First-principles data

## In3AgRh2Y3 (P-62m, No. 189)
r²SCAN results
C_abs/V of a small sphere in water (400–700 nm): 17 μm²/μm³
C_abs/V of a small sphere in water (700–1350 nm): 5.9 μm²/μm³

## Al3In4AgSr2 (P-4m2, No. 115)
r²SCAN results
C_abs/V of a small sphere in water (400–700 nm): 11 μm²/μm³
C_abs/V of a small sphere in water (700–1350 nm): 5.2 μm²/μm³

## AlCuMgCa (C2/m, No. 12)
r²SCAN results
C_abs/V of a small sphere in water (400–700 nm): 21 μm²/μm³
C_abs/V of a small sphere in water (700–1350 nm): 3.7 μm²/μm³

## Y2Ni2Al (Immm)
r²SCAN results
C_abs/V of a small sphere in water (400–700 nm): 20 μm²/μm³
C_abs/V of a small sphere in water (700–1350 nm): 5.6 μm²/μm³

## Zn3IrLa2Ge4 (P-4m2, No. 115)
r²SCAN results
C_abs/V of a small sphere in water (400–700 nm): 16 μm²/μm³
C_abs/V of a small sphere in water (700–1350 nm): 4.5 μm²/μm³

## La4GeAsS2 (P2/m, No. 10)
r2SCAN+rVV10 results
C_abs/V of a small sphere in water (400–700 nm): 13 μm²/μm³
C_abs/V of a small sphere in water (700–1350 nm): 8.6 μm²/μm³

## GaCu8Ge2 (Immm, No. 71)
r²SCAN results
C_abs/V of a small sphere in water (400–700 nm): 23 μm²/μm³
C_abs/V of a small sphere in water (700–1350 nm): 2.6 μm²/μm³

## Y2ZrInC (P4/mmm)
r²SCAN results
C_abs/V of a small sphere in water (400–700 nm): 12 μm²/μm³
C_abs/V of a small sphere in water (700–1350 nm): 2.6 μm²/μm³